Calculated properties

Q: What does r2SCAN+D3(BJ) give for monoclinic benzene (C6H6) (+3% isotropic strain within the (001) plane) (remark: doubtful)?
A: The hole effective mass (harmonic mean over directions) is 2.618 m_e.

Task: estimate the MS-PBEl result for HgAg2SiSTe3 [Cm, No. 8].
Answer: hole effective mass (harmonic mean over directions) 0.185 m_e

Task: estimate the DFT-PBEsol result for SnGeSTe [Pm, No. 6] (uniaxial strain ε = +3% along [010]).
Answer: hole effective mass (harmonic mean over directions) 0.225 m_e

Task: estimate the rVV10 result for C4H4N6S2 [C2/c, No. 15] (under 2 GPa) (remark: doubtful).
Answer: hole effective mass (harmonic mean over directions) 2.270 m_e